a-GaZnO (Ga:Zn = 1:5), O atom (bonded to 4 Zn; 3.78 Å from the defect) at an O vacancy holding one H (charge -1; as H on metal; the missing O was bonded to 1 Ga and 2 Zn; nearest metals Ga at 1.5 Å, Zn at 1.5 Å, Zn at 1.9 Å, Zn at 3.1 Å and Zn at 3.2 Å); DFT (r2SCAN) (remark: not checked against measurements; a learned potential made the glass; it may ionize in a larger cell; metals trap two of the electrons, and in HSE06 such forms are almost never as stable as charge +1; without the cell's charged background, about 0.2 eV higher per unit of positive charge; with the core hole its sign may differ); initial-state contribution to the O 1s binding energy shift from the average over O atoms in the defect-free film 0.32 eV; initial-state chemical shift of the O 1s XPS binding energy from the same atom's defect-free value 0.02 eV
reaction Mo((CH3)3CN)2Cl2* → Mo((CH3)3CN)Cl2* + (CH3)3CN* on Mo(110) precovered with 2.3 (CH3)3CN per nm², 1.75 nm² cell; RPBE//rev-vdW-DF2 (remark: the barrier may be too high, as the path starts above the reactants' lowest state); transition-state level on the energy profile, with the gas-phase reactant as zero 3.69 eV; ΔEa,app (covered − clean), with gas-phase reference states 5.26 eV
a-GaZnO (Ga:Zn = 2:1), Ga atom (bonded to 4 O; 2.62 Å from the defect) at interstitial H (charge +1; as a hydroxyl; nearest metals Ga at 2.4 Å, Ga at 2.5 Å, Zn at 2.5 Å, Ga at 2.6 Å and Ga at 3.4 Å); LAK on r2SCAN geometries (remark: such values missed their lab check; a learned potential made the glass; includes a lasting rearrangement of the glass); quadrupole interaction constant C_Q of the ⁷¹Ga nucleus -19.3 MHz
ZrSSe-over-HfSe2 heterostructure (S-Zr-Se upward) with a top-layer displacement of 5/6 along the long cell diagonal relative to AbC CbA stacking, sites lettered from the bottom, anions in capitals, strained to a common lattice, AbC AcB is at 1/3; r2SCAN+rVV10 (remark: not checked against measurements); relative energy ΔE (reference: AbC AcB stacking) 37.23 meV per unit cell; perpendicular distance between facing atomic planes of neighbouring layers 3.420 angstrom; potential step (top vacuum minus bottom vacuum) -111.5 mV
aqueous cleavage of the Si-O bond of Si(NH2)3-OSiH3 (a cluster model of silicon oxynitride) by HO2⁻ (keeping its O-O bond), 3 further explicit waters, etchant at 1 mol/L, associative path; ωB97M-V/SMD//B3LYP-D4 (remark: this method missed its lab check); complexation free energy at 25 °C (reactant complex minus separated reactants) 16.8 kJ/mol; ΔG at 25 °C from the separated reactants to the first transition state (Si–O bond formation with hydrogen transfer) 53.4 kJ/mol; Gibbs free energy of the first intermediate (adduct) relative to the separated reactants at 25 °C 14.9 kJ/mol; Gibbs free energy of the second transition state (H transfer) relative to the separated reactants at 25 °C 22.8 kJ/mol; second-intermediate free energy referenced to the free reactants (adduct, 25 °C) -12.4 kJ/mol; relative Gibbs energy of the third transition state (Si-O bond formation, 25 °C, separated reactants = 0) 50.5 kJ/mol
bare C54-TiSi2(001), Ti atom (in C9H24N3Ti; bonded to 3 N, and to 2 Si and Ti of the surface) of reacted Ti(NEtMe)4 (split into C9H24N3Ti (on Si and Ti) and C3H8N (on Ti)), coverage 0.64 per nm²; RPBE ΔSCF on r2SCAN+rVV10 geometries (remark: not checked against measurements; the thin slab distorts; the surface is metastable, as it has a lower form; other products may be lower; less sure for a transition metal in a compound); core-level Ti 2p3/2 binding-energy shift (relative to Ti bonded to 4 N in gaseous Ti(NEtMe)4, after adding the adsorbate-free surface's work function) -1.90 eV
Si substituting for Cu at the Σ5 (310)[001] symmetric tilt grain boundary in θ-CuAl2, 1.1 solute atoms per nm²; DFT (r2SCAN) (remark: not checked against measurements; may include another fault beside the boundary; the solute's site lies off the boundary plane); segregation energy at the most favourable site relative to the corresponding bulk CuAl2 site, negative if bound -0.03 eV
cubic O3Y2, V_Y-N_O associate, charge +1, spin 1/2, on the Y site with 6 O at a mean 2.28 Å, about C1 symmetry, nucleus: O with 1 N at 1.36 Å and 3 Y at 2.43 to 2.74 Å, 1.36 Å from the atom with the most spin, mean of 2 alike; hybrid DFT (HSE06); ¹⁷O A_iso -16.6 MHz; A_dip(¹⁷O) (A∥ = A_iso + 2A_dip) -26.6 MHz; ¹⁷O quadrupole coupling constant -11.7 MHz; nuclear quadrupole coupling asymmetry η 0.27; Voronoi spin population of the atom 0.148 electrons; l = 0 projected spin population in the atom's PAW sphere 0.003 electrons
cubic diamond (C), Be_C center, charge 0, spin 1, about Cs symmetry, nucleus: C with 4 C at 1.50 to 1.55 Å, 1.5 Å from the atom with the most spin, mean of 2 alike, the higher in isotropic coupling's size of 2 such; r2SCAN on HSE06 geometries; Voronoi spin population of the atom 0.009 electrons
gaseous InEt2, name: diethylindium; G0W0@ωB97X-D3(BJ)//ωB97X-D3(BJ) (remark: not checked against measurements); binding energy of occupied level 1, counted from the highest, with levels of like energy grouped 6.8 eV; binding energy of occupied level 2, counted from the highest, with levels of like energy grouped 8.3 eV; binding energy of occupied level 3, counted from the highest, with levels of like energy grouped 8.9 eV; binding energy of occupied level 4, counted from the highest, with levels of like energy grouped 11.3 eV; binding energy of occupied level 5, counted from the highest, with levels of like energy grouped 11.9 eV; binding energy of occupied level 6, counted from the highest, with levels of like energy grouped 12.3 eV
rearranged form of bare monoclinic ZrO2(001), after replacing 0.9 O per nm² by 2 Br each, reaction O(surface) + 2 HBr(g) → 2 Br(surface) + H2O(g), 1.07 nm² cell; r2SCAN+rVV10 (remark: not checked against measurements); cumulative average reaction energy up to this coverage, starting from zero -3.13 eV
BN in F-43m, V_N-Mg_B associate, charge -1, spin 1/2, about Cs symmetry, nucleus: B with 3 N at 1.54 to 1.55 Å, with the most spin; PBEsol on HSE06 geometries; ¹¹B Fermi contact term A_iso 210 MHz; dipolar hyperfine coupling T of ¹¹B (A∥ = a_iso + 2T) 36.1 MHz; nuclear quadrupole coupling constant of ¹¹B -0.97 MHz; Voronoi spin population of the atom 0.482 electrons
TaSi2 in P6222, free-standing 1.09 nm thick (0001) film, 5 atomic layers; DFT (r2SCAN) (remark: not checked against measurements); formation energy per atom relative to the parent bulk crystal at 0 K 0.413 eV per atom; excess energy per unit nominal surface area at 0 K 2.51 J/m2
a single W adatom on Cu(110) under 1.5% of biaxial compression; r2SCAN+rVV10 (remark: the adatom is metastable, as it's lower once it enters or rearranges the surface; the adatom is partly embedded, or the surface buckles under it); energy change for site exchange with a surface atom -0.595 eV
the first transition state in the aqueous cleavage of the Si-O bond of Si(OH)2-O in the ring Si(OH)2O(SiH2O)3 (a cluster model of SiO2) by H3PO4 with H3O⁺, 3 further explicit waters, etchant at 1 mol/L, its parts already together, associative path; at this point: Si-O forms and H transfer; ωB97M-V/SMD//B3LYP-D4; Si-O Wiberg bond order (bond to the leaving group) 0.70; IAO-derived charge of the silicon center 1.89 e; IAO atomic charge on the departing O atom -1.01 e; Wiberg bond index (WBI) for the incipient Si–O bond 0.28
a-InZnO (In:Zn = 5:1), O atom (neighbours In at 2.02 Å (which has 4 O), In at 2.12 Å (6 O), In at 2.18 Å (6 O)), defect-free, quenched sample 1, 1 eV broadening, energy scale calibrated to ZnO's measured peak; LAK with a full core hole on r2SCAN geometries (remark: such values missed their lab check; a learned potential made the glass); oxygen K-edge photoabsorption onset (defined by σ reaching 0.25 Mb) 531.05 eV; absorption-weighted mean photon energy ⟨E⟩ at the O K edge from 528 to 548 eV 538.23 eV; O K-edge NEXAFS peak position (1st of 2) 532.8 eV; O K-edge absorption peak energy (2nd of 2 peaks) 538.1 eV
N2OSi2 in Cmc21, V_N-mediated C_N diffusion, path: the lowest for long-range travel along one line, charge 0; DFT (r2SCAN) (remark: a rival form or path lies close; not checked against measurements); lowest principal value of the elastic dipole difference, saddle point minus orientation-averaged ground state (positive = expansive) -4.1 eV; second-largest eigenvalue of the migration dipole tensor P_sad − ⟨Pgs⟩, ground state averaged over its orientations, positive sign for dilation 8.9 eV; max. principal value of the migration dipole tensor, transition state minus orientational average of the ground state (> 0 for expansion) 12.0 eV
bare W(110), one impact of a neutral 5 eV F atom, incident along the normal, on a line that passes 0.87 Å from W at the top and 0.84 Å from W 2.1 Å below the top, slab at 0 K, at the moment of the greatest force on the projectile; r2SCAN molecular dynamics (remark: one trajectory, not a mean); instantaneous force on the projectile 38.0 eV/Å; distance between the projectile and the nearest W atom 1.46 angstrom; projectile position along the inward surface normal, with the highest host atom as zero -1.16 angstrom; projectile's kinetic energy 2.37 eV
a-In–Ga–Zn–O with cation ratio In:Ga:Zn = 2:1:3, O atom (bonded to 4 In; 2.90 Å from the defect) at interstitial H (charge -1; as H on metal; nearest metals Zn at 1.7 Å, In at 1.8 Å, Zn at 2.7 Å, Zn at 2.8 Å and Zn at 3.0 Å); HSE06 on r2SCAN geometries (remark: such values missed their lab check; a learned potential made the glass; usually not the lowest form at this charge; includes a lasting rearrangement of the glass); ¹⁷O QCC (C_Q) 1.96 MHz
reaction RuCp2* + O* → Ru(cyclo[CCHCHCHCH])(Cp)* + OH* on Ru(0001) precovered with 10.1 O per nm², 1.59 nm² cell; harmonic transition-state theory on rev-vdW-DF2 (remark: this method missed its lab check on clean surfaces' barriers; the barrier may be too high, as the path starts above the reactants' lowest state; may be too fast, as any rise to the separated fragments isn't counted); log10(kf/s⁻¹) at 200 °C, per site at unit coverages -1.4; log10(kf/s⁻¹) at 300 °C, per site at unit coverages 1.0; log10(kf/s⁻¹) at 400 °C, per site at unit coverages 2.7
MgO in Fm-3m, N_O-N_O associate, charge +2, D2h symmetry, local vibrational mode: the 2nd highest of 2; DFT (r2SCAN) (remark: its lab check passed, but had no case like this); harmonic vibrational wavenumber 748 1/cm; ω_harm (¹⁴N → ¹⁵N at both defect N sites) 738 1/cm
gaseous HfClBr, name: bromochlorohafnium; binary-encounter-Bethe (BEB) theory on G0W0 levels//ωB97X-D3(BJ) (remark: not checked against measurements; spin-contaminated); Maxwellian-averaged ionization rate coefficient at an electron temperature of 2 eV 8.6e-16 m³/s; Maxwellian-averaged ionization rate coefficient at an electron temperature of 3 eV 5.3e-15 m³/s; Maxwellian-averaged ionization rate coefficient at an electron temperature of 5 eV 2.7e-14 m³/s; Maxwellian-averaged ionization rate coefficient at an electron temperature of 10 eV 1.1e-13 m³/s
a-In–Ga–Zn–O with cation ratio In:Ga:Zn = 2:3:1, Ga atom (bonded to 4 O; 2.70 Å from the defect) at an O vacancy (charge 0; the missing O was bonded to 2 In, 1 Ga and 1 Zn; nearest metals Zn at 1.4 Å, In at 1.8 Å, In at 2.3 Å, Ga at 2.7 Å and Ga at 3.8 Å); DFT (r2SCAN) (remark: such values missed their lab check; a learned potential made the glass); quadrupole interaction constant C_Q of the ⁷¹Ga nucleus 14.1 MHz; asymmetry parameter of the nuclear quadrupole interaction 0.46
bare Ir(111), C atom (bonded to 2 H, N and C; one of 4 alike) of intact adsorbed Hf(NEtMe)4, coverage 0.63 per nm²; RPBE ΔSCF on r2SCAN+rVV10 geometries (remark: its lab check passed, but had no case like this; a charge-transfer final state, so the main line may lie higher); binding energy of the C 1s photoemission line (zero at the Fermi level, calibrated using one measured line) 285.53 eV
perovskite BaTiO3 with 1 W substituting for Ti and 1 Ba vacancy per 8 formula units, lowest arrangement found, stress-free, space group R3m, pseudocubic axes a ≤ b ≤ c; DFT-PBEsol (remark: not checked against measurements; includes local shifts around the defects); mean Ti polar displacement ⟨ua⟩ 0.099 angstrom; avg. Ti polar shift ∥ b 0.099 angstrom; avg. Ti polar shift ∥ c 0.099 angstrom
amorphous Al2O3 on bixbyite In2O3(001), In atom (bonded to 5 O at 2.06 to 2.22 Å and 1 Cl at 2.45 Å; bonded to the added Cl; 4.0 Å into the bixbyite In2O3 from the interface) at an O vacancy with added Cl (charge +1; 2.5 Å into the bixbyite In2O3 from the interface) in a stack; r2SCAN ΔSCF on HSE06 geometries (remark: atoms' shifts narrowly missed their lab check; one small model of the interface; includes a wider rearrangement of the stack); core-level In 3d binding-energy shift (relative to the mean line inside the bixbyite In2O3 without the defect) 0.56 eV
amorphous In-Ga-Zn oxide (In:Ga:Zn = 5:1:6), O atom (bonded to 3 In and 1 Zn; 3.33 Å from the defect) at interstitial H (charge -1; as H on metal; nearest metals In at 1.8 Å, In at 1.9 Å, In at 2.8 Å, Ga at 3.1 Å and In at 3.5 Å); LAK on r2SCAN geometries (remark: such values missed their lab check; a learned potential made the glass; usually not the lowest form at this charge; includes a lasting rearrangement of the glass; the sign means little, as η is near 1); ¹⁷O QCC (C_Q) 3.07 MHz
α-cristobalite SiO2(101) with 4.9 single silanols per nm², reaction O-GaEt2* + O3 → O-GaEt(OOOEt)* (oxidant's insertion; following O-H* + GaEt3 → O-GaEt2* + C2H6; the grafted Ga is bonded to one O and one OH of the surface), 1.63 nm² cell; RPBE//r2SCAN+rVV10 (remark: not checked against measurements); reaction energy with the separated reactants as the zero of energy, to the product -2.60 eV; energy of the product at the best site found, relative to the separated reactants -2.47 eV
Si3Ge:Se (P-4m2, [Se] = 7.5×10²⁰ cm⁻³, 2.08% of Si sites), ordered alloy, periodic array of neutral dopants, site beside 2 Si and 2 Ge, at the undoped r2SCAN lattice, site symmetry mm2, no spin-orbit coupling; HSE06 on r2SCAN geometries (remark: not checked against measurements); theoretical forbidden energy gap of the dopant-free host 0.908 eV
the gas-phase ion-pair formation e⁻ + SiI(NMe2)2 → SiI(NMe2)⁻ + NMe2⁺ (rearranged) + e⁻; B2GP-PLYP-D3(BJ)//ωB97X-D3(BJ) (remark: not checked against measurements); Eth (thermochemical, 0 K) 7.15 eV
a-InGaO (In:Ga = 1:5), In atom (with a share of the trapped electrons; neighbours O at 2.10, 2.12, 2.15 and 2.24 Å; nearest metal Ga at 2.62 Å; 5.06 Å from the defect) at interstitial H (charge -1; as a hydroxyl; nearest metals In at 2.5 Å, Ga at 2.6 Å, Ga at 2.6 Å, In at 3.0 Å and Ga at 3.2 Å); DFT (r2SCAN) (remark: a learned potential made the glass; metals trap two of the electrons, and in HSE06 such forms are almost never as stable as charge +1); s-electron gain inside the atomic sphere vs. the same atom with no defect 0.07
zinc-blende TeZn, H_i-V_Te associate, in its lowest form at each charge; DD-r2SCAN (remark: not checked against measurements); defect relaxation volume in charge state +1 at EF = E_VBM -0.3 Å^3; charge-state +1 relaxation volume, Fermi level pinned to the conduction band edge 16.6 Å^3; min. slope of formation energy vs. (001) biaxial tensile strain across orientational variants of the defect, q = +1, EF = VBM -26 meV/%; (dE_f/dε_∥)_max over orientations, (001) biaxial strain, tension positive, q = +1, EF = E_VBM 54 meV/%; lowest slope of formation energy vs. tensile strain among defect orientations, uniaxial stress along [110], charge +1, Fermi level at the valence band maximum -17 meV/%; strain coefficient of the formation energy (tension positive) for uniaxial loading along [110] with free lateral relaxation, most positive over orientations, charge +1, Fermi level at EV 70 meV/%